RbPbBi in P63mc, +2% biaxial strain in the (11-20) plane | PBE0 | calculated electronic band gap: 0.95 eV